Calculated properties

ordered In₀.₅Ga₀.₅As (Cm), -0.75% biaxial strain in the (001) plane
functional: DFT-r2SCAN
atomic volume: 25.3 Å^3/atom

4Hb-TaS2 (P63/mmc), -1.5% biaxial strain in the (11-20) plane
functional: HSE03
density of states N(E) averaged over approximately E_F ± 0.4 eV: 0.449 states/eV per atom

In₄AlP₂As₃ (R3m)
functional: r²SCAN+D3(BJ)-ATM
remark: doubtful: it includes the strain energy of another functional's geometry
E_form: -0.40 eV atom⁻¹

Hf₃V₃C₂N₄ (P3m1)
functional: MACE-MPA-0 (machine-learned potential)
atomic volume: 10.4 Å^3/atom

Hg3ZnSeS2Te (Cm)
functional: DFT-HSE06
electron effective mass: 0.05 m₀

InAl₄PAs₄ (Imm2)
functional: DFT-r2SCAN
remark: without LO-TO splitting
maximum zone-center phonon frequency (no LO-TO splitting): 426 cm⁻¹

Sn₄SSe₂Te (Cmmm), on the lattice of Pb4SSe2Te
functional: TASK
remark: doubtful: so small a gap may close between the k-points
theoretical bandgap: 0.07 eV

ZrSSe (P3m1), at 1.5 GPa
functional: r²SCAN+rVV10
atomic volume: 23.3 Å^3/atom

TiHfCu₂Ge₄ (P4mm)
functional: DFT-r2SCAN
atomic volume: 15.5 Å^3/atom

TiZrMoIr (F4̄3m), on the lattice of TiTaMoIr
functional: DFT-PBEsol
density of states N(E) averaged over approximately E_F ± 0.2 eV: 0.793 states/eV per atom
mean Fermi velocity ⟨v_F⟩: 3.771 10⁵ m/s
direction-averaged Drude plasma frequency: 5.327 eV
ρ_0λ averaged over transport directions: 7.597 10⁻¹⁶ Ω m²

Sn₂BiSbSe₅ (Cm)
functional: DFT-r2SCAN
lattice parameter a: 13.35 Å
unit-cell edge length b: 5.916 Å
unit-cell parameter c: 9.426 Å
D_calc: 6.031 g cm⁻³
mean distance to the closest neighbouring atom: 2.748 Å
∠(a, c) of the conventional cell: 134.6 °

InBF4 (I-42m)
functional: DD-RSH-CAM
theoretical bandgap: 7.58 eV